According to DFT (r2SCAN), LiAlSi<sub>2</sub>O<sub>6</sub> (C2/c) has an n-type DOS effective mass of 0.47 m_0, a N<sub>c</sub> at 300 K of 8.1e+18 per cm³, a CB1–CB2 separation of 3.03 eV, a m<sub>h</sub> of 3.0 m_0, a density-of-states mass m<sub>d</sub>* for holes of 4.2 m_0 and an effective density of states at the valence band edge at 300 K of 2.2e+20 per cm³.

At the r²SCAN+U+rVV10 level, Cs<sub>2</sub>TlVI<sub>6</sub> (C2/m) shows an n-type DOS effective mass of 4.3 m_0, a N<sub>c</sub> at 300 K of 2.2e+20 per cm³, an energy offset of the next same-spin conduction band of 0.93 eV, a m<sub>h</sub> of 4.6 m_0, a density-of-states mass m<sub>d</sub>* for holes of 9.7 m_0 and an effective density of states at the valence band edge at 300 K of 7.6e+20 per cm³.

According to r²SCAN+U, LaTi<sub>6</sub>O<sub>12</sub> (Cm) has an n-type DOS effective mass of 4.0 m_0, a N<sub>c</sub> at 300 K of 2e+20 per cm³, an energy offset of the next same-spin conduction band of 0.00 eV, an exchange splitting between the conduction band minima of the two spin channels of 0.14 eV, a m<sub>h</sub> of 11 m_0 and a density-of-states mass m<sub>d</sub>* for holes of 9.3 m_0.

According to r²SCAN+rVV10, C13H16N2O6 (P-1) has an n-type DOS effective mass of 11 m_0, a N<sub>c</sub> at 300 K of 8.6e+20 per cm³, a CB1–CB2 separation of 0.03 eV, a density-of-states mass m<sub>d</sub>* for holes of 15 m_0, an effective density of states at the valence band edge at 300 K of 1.4e+21 per cm³ and a valence-band separation E<sub>v1</sub> − E<sub>v2</sub> of 0.16 eV.

At the DFT (r2SCAN) level, Y<sub>4</sub>CrOS<sub>6</sub> (Pmn2<sub>1</sub>) shows an n-type DOS effective mass of 2.6 m_0, a N<sub>c</sub> at 300 K of 1e+20 per cm³, an energy offset of the next same-spin conduction band of 0.00 eV, an exchange splitting between the conduction band minima of the two spin channels of 0.07 eV, a m<sub>h</sub> of 5.4 m_0 and a density-of-states mass m<sub>d</sub>* for holes of 4.3 m_0.

According to r²SCAN+rVV10, Ra<sub>2</sub>ZnBi<sub>2</sub> (Ibam) has an n-type DOS effective mass of 1.1 m_0, a N<sub>c</sub> at 300 K of 3e+19 per cm³, a CB1–CB2 separation of 0.19 eV, a m<sub>h</sub> of 0.60 m_0, a density-of-states mass m<sub>d</sub>* for holes of 1.9 m_0 and an effective density of states at the valence band edge at 300 K of 6.6e+19 per cm³.

At the r²SCAN+rVV10 level, C<sub>15</sub>H<sub>16</sub>F<sub>3</sub>NO<sub>4</sub> (P-1) shows an n-type DOS effective mass of 4.3 m_0, a N<sub>c</sub> at 300 K of 2.2e+20 per cm³, a CB1–CB2 separation of 0.37 eV, a m<sub>h</sub> of 4.6 m_0, a density-of-states mass m<sub>d</sub>* for holes of 4.8 m_0 and an effective density of states at the valence band edge at 300 K of 2.7e+20 per cm³.

According to hybrid DFT (HSE06), Sr<sub>4</sub>Ir<sub>6</sub>O<sub>19</sub> (I23) has an n-type DOS effective mass of 0.86 m_0, a N<sub>c</sub> at 300 K of 2e+19 per cm³, a m<sub>h</sub> of 2.8 m_0, a density-of-states mass m<sub>d</sub>* for holes of 8.4 m_0 and an effective density of states at the valence band edge at 300 K of 6.1e+20 per cm³.

According to r²SCAN+rVV10, Ba6PN2F3 (C2/m) has an n-type DOS effective mass of 1.5 m_0, a N<sub>c</sub> at 300 K of 4.6e+19 per cm³, a CB1–CB2 separation of 0.36 eV, a m<sub>h</sub> of 6.3 m_0, a density-of-states mass m<sub>d</sub>* for holes of 7.8 m_0 and an effective density of states at the valence band edge at 300 K of 5.4e+20 per cm³.

At the DFT (r2SCAN) level, CaMgSi<sub>2</sub>P<sub>4</sub> (I-4) shows an n-type DOS effective mass of 0.78 m_0, a N<sub>c</sub> at 300 K of 1.7e+19 per cm³, a CB1–CB2 separation of 0.16 eV, a m<sub>h</sub> of 0.61 m_0, a density-of-states mass m<sub>d</sub>* for holes of 0.68 m_0 and an effective density of states at the valence band edge at 300 K of 1.4e+19 per cm³.

At the r²SCAN+rVV10 level, Ag3Hg2In3Te8 (P-4) shows an n-type DOS effective mass of 0.039 m_0, a N<sub>c</sub> at 300 K of 2e+17 per cm³, a CB1–CB2 separation of 1.45 eV, a m<sub>h</sub> of 0.47 m_0, a density-of-states mass m<sub>d</sub>* for holes of 0.68 m_0 and an effective density of states at the valence band edge at 300 K of 1.4e+19 per cm³.

According to DFT (r2SCAN), Pb2UO2(PO4)2 (P-1) has an n-type DOS effective mass of 30 m_0, a N<sub>c</sub> at 300 K of 4.2e+21 per cm³, a CB1–CB2 separation of 0.07 eV, a m<sub>h</sub> of 3.1 m_0, a density-of-states mass m<sub>d</sub>* for holes of 5.1 m_0 and an effective density of states at the valence band edge at 300 K of 2.9e+20 per cm³.

At the r²SCAN+U level, La<sub>3</sub>BiMn<sub>8</sub>O<sub>20</sub> (Pm) shows an n-type DOS effective mass of 4.5 m_0, a N<sub>c</sub> at 300 K of 2.4e+20 per cm³, an energy offset of the next same-spin conduction band of 0.17 eV, a m<sub>h</sub> of 26 m_0, a density-of-states mass m<sub>d</sub>* for holes of 13 m_0 and an effective density of states at the valence band edge at 300 K of 1.2e+21 per cm³.

At the r²SCAN+rVV10 level, Rb<sub>2</sub>HoTmS<sub>4</sub> (P2/m) shows an n-type DOS effective mass of 1.2 m_0, a N<sub>c</sub> at 300 K of 3.5e+19 per cm³, a CB1–CB2 separation of 0.00 eV, a m<sub>h</sub> of 0.87 m_0, a density-of-states mass m<sub>d</sub>* for holes of 1.7 m_0 and an effective density of states at the valence band edge at 300 K of 5.7e+19 per cm³.

At the r²SCAN+U level, LiMnAlF6 (P-31c) shows an n-type DOS effective mass of 0.61 m_0, a N<sub>c</sub> at 300 K of 1.2e+19 per cm³, an energy offset of the next same-spin conduction band of 0.51 eV and an energy offset ΔE to the next same-spin valence band of 0.00 eV.

According to r²SCAN+rVV10, NbOTe<sub>4</sub>Cl<sub>4</sub> (P-1) has an n-type DOS effective mass of 1.3 m_0, a N<sub>c</sub> at 300 K of 3.8e+19 per cm³, a CB1–CB2 separation of 0.02 eV, a m<sub>h</sub> of 4.8 m_0, a density-of-states mass m<sub>d</sub>* for holes of 5.9 m_0 and an effective density of states at the valence band edge at 300 K of 3.6e+20 per cm³.

According to r²SCAN+U, MgNiSnO4 (Imma) has an n-type DOS effective mass of 0.33 m_0, a N<sub>c</sub> at 300 K of 4.8e+18 per cm³, an energy offset of the next same-spin conduction band of 1.59 eV, a m<sub>h</sub> of 2.1 m_0, a density-of-states mass m<sub>d</sub>* for holes of 6.2 m_0 and an effective density of states at the valence band edge at 300 K of 3.9e+20 per cm³.

At the DFT (r2SCAN) level, SrRuTeO<sub>6</sub> (P312) shows an n-type DOS effective mass of 22 m_0, a N<sub>c</sub> at 300 K of 2.6e+21 per cm³, an energy offset of the next same-spin conduction band of 0.10 eV, a m<sub>h</sub> of 2.5 m_0, a density-of-states mass m<sub>d</sub>* for holes of 4.9 m_0 and an effective density of states at the valence band edge at 300 K of 2.7e+20 per cm³.

According to DFT (r2SCAN), zinc orthotellurate (R3) has an n-type DOS effective mass of 0.26 m_0, a N<sub>c</sub> at 300 K of 3.4e+18 per cm³, a CB1–CB2 separation of 4.31 eV, a m<sub>h</sub> of 3.5 m_0, a density-of-states mass m<sub>d</sub>* for holes of 6.6 m_0 and an effective density of states at the valence band edge at 300 K of 4.3e+20 per cm³.

According to DFT (r2SCAN), LiCa<sub>3</sub>P<sub>2</sub>H (Pnma) has an n-type DOS effective mass of 3.2 m_0, a N<sub>c</sub> at 300 K of 1.4e+20 per cm³, a CB1–CB2 separation of 0.00 eV, a m<sub>h</sub> of 0.83 m_0, a density-of-states mass m<sub>d</sub>* for holes of 2.2 m_0 and an effective density of states at the valence band edge at 300 K of 8.2e+19 per cm³.

According to DFT (r2SCAN), samarium disilicate (P-1) has an n-type DOS effective mass of 0.54 m_0, a N<sub>c</sub> at 300 K of 1e+19 per cm³, a CB1–CB2 separation of 0.17 eV, a m<sub>h</sub> of 14 m_0, a density-of-states mass m<sub>d</sub>* for holes of 11 m_0 and an effective density of states at the valence band edge at 300 K of 9.4e+20 per cm³.

At the r²SCAN+rVV10 level, CsTmCdTe<sub>3</sub> (Cmcm) shows an n-type DOS effective mass of 0.82 m_0, a N<sub>c</sub> at 300 K of 1.9e+19 per cm³, a CB1–CB2 separation of 0.21 eV, a m<sub>h</sub> of 0.49 m_0, a density-of-states mass m<sub>d</sub>* for holes of 0.73 m_0 and an effective density of states at the valence band edge at 300 K of 1.6e+19 per cm³.

According to r²SCAN+rVV10, tolbachite (copper(II) chloride) (C2/m) has an n-type DOS effective mass of 14 m_0, a N<sub>c</sub> at 300 K of 1.3e+21 per cm³, an energy offset of the next same-spin conduction band of 0.06 eV, a m<sub>h</sub> of 3.9 m_0, a density-of-states mass m<sub>d</sub>* for holes of 7.6 m_0 and an effective density of states at the valence band edge at 300 K of 5.2e+20 per cm³.

According to r²SCAN+rVV10, Rb<sub>2</sub>Sc<sub>2</sub>TiS<sub>6</sub> (C2/m) has an n-type DOS effective mass of 2.9 m_0, a N<sub>c</sub> at 300 K of 1.2e+20 per cm³, a CB1–CB2 separation of 0.09 eV, a m<sub>h</sub> of 0.63 m_0, a density-of-states mass m<sub>d</sub>* for holes of 1.7 m_0 and an effective density of states at the valence band edge at 300 K of 5.3e+19 per cm³.